First-principles data

According to DFT-HSE06, the (010) surface of Ba3Pd2Ga2 (Immm) (9.8 Å film) has a WF of 2.47 eV.